| formula | space group | case | theory | remark | result |
|---|---|---|---|---|---|
| Y2Cu3Al2 | C2/m | - | r²SCAN | - | formation energy -0.4 eV/atom |
| CoIr₂ | I4/mmm | - | GGA-PBEsol | - | magnetic moment 0.4 μB/atom |
| Ag₅InSn | P4/mmm | neutral V_In, 28-atom supercell, referenced to the pure elements | GGA-PBEsol | doubtful | formation energy 1.3 eV |
| Ga₂GeS | I-42d | - | MACE-MPA-0+D3(BJ) (machine-learned potential) | - | formation energy -0.3 eV/atom |